crystal, symmetry, method, density of states within about 0.4 eV of the Fermi energy [states/eV per atom]
Ta2V3Rh, P63/mmc, HISS, 0.612